[r2SCAN] cubic titanium lead boride (Ti3PbB) (No. 221): shear modulus G = 75 GPa, Young's modulus of elasticity = 188 GPa
[r2SCAN] orthorhombic potassium copper hafnium selenide (KCuHf2Se5) (No. 63): shear modulus G = 16.8 GPa, Young's modulus of elasticity = 41.7 GPa
[r2SCAN+rVV10] tetragonal intermetallic Mg2Pt3In (No. 123): shear modulus G = 62 GPa, Young's modulus of elasticity = 164 GPa
[r2SCAN] LuIrGe (Pnma): shear modulus G = 77 GPa, Young's modulus of elasticity = 198 GPa
[r2SCAN] tetragonal copper beryllium gallium telluride (CuBe2GaTe4) (No. 121): shear modulus G = 34 GPa, Young's modulus of elasticity = 86 GPa
[LDA] ZrGe (Pnma): shear modulus G = 82 GPa, Young's modulus of elasticity = 208 GPa
[r2SCAN] hexagonal intermetallic ZrMn2 (No. 194): shear modulus G = 80 GPa, Young's modulus of elasticity = 182 GPa
[r2SCAN] HfNb7Si8O32 (I-42m): shear modulus G = 92 GPa, Young's modulus of elasticity = 241 GPa
[r2SCAN] CaLaFeCrO6 (Pc): shear modulus G = 89 GPa, Young's modulus of elasticity = 229 GPa
[r2SCAN] Ca5Ge3 (I4/mcm): shear modulus G = 30 GPa, Young's modulus of elasticity = 73 GPa
[r2SCAN] orthorhombic intermetallic Pt5Cu (No. 65): shear modulus G = 79 GPa, Young's modulus of elasticity = 215 GPa
[r2SCAN+U] orthorhombic calcium iron oxide (CaFe2O4) (No. 63): shear modulus G = 91 GPa, Young's modulus of elasticity = 233 GPa
[r2SCAN] tetragonal ordered Cd0.5Zn0.5Se (No. 115): shear modulus G = 21 GPa, Young's modulus of elasticity = 56 GPa
[r2SCAN+U] triclinic chromium vanadium molybdenum oxide (CrVMoO7) (No. 2): shear modulus G = 30 GPa, Young's modulus of elasticity = 82 GPa
[r2SCAN] La2Ir2In (C2/c): shear modulus G = 21 GPa, Young's modulus of elasticity = 58 GPa
[r2SCAN+U] monoclinic hafnium molybdenum oxide (HfMoO4) (No. 12): shear modulus G = 101 GPa, Young's modulus of elasticity = 264 GPa
[r2SCAN] rhombohedral strontium promethium sulfide (SrPm4S5) (No. 166): shear modulus G = 42 GPa, Young's modulus of elasticity = 109 GPa
[r2SCAN+rVV10] rhombohedral Ag2Te2Se (No. 166): shear modulus G = 7 GPa, Young's modulus of elasticity = 20 GPa
[r2SCAN] Pd7Cu (Fm-3m): shear modulus G = 58 GPa, Young's modulus of elasticity = 157 GPa
[r2SCAN] Sr7V4Te12O41 (P-1): shear modulus G = 23 GPa, Young's modulus of elasticity = 59 GPa
[r2SCAN] orthorhombic yttrium gallium telluride (Y4GaTe3) (No. 65): shear modulus G = 36 GPa, Young's modulus of elasticity = 90 GPa
[r2SCAN+U] tetragonal copper magnesium oxide (Cu2MgO4) (No. 141): shear modulus G = 28 GPa, Young's modulus of elasticity = 77 GPa
[r2SCAN] monoclinic intermetallic Mn5Fe2 (No. 15): shear modulus G = 40 GPa, Young's modulus of elasticity = 106 GPa
[r2SCAN+rVV10] tetragonal lithium tin selenide (LiSn4Se5) (No. 87): shear modulus G = 25 GPa, Young's modulus of elasticity = 64 GPa